BiSc₂NaO₆ [R3, no. 146], under 8 GPa pressure by r²SCAN -> lowest zone-centre optic mode frequency (negative when imaginary) 163.4 1/cm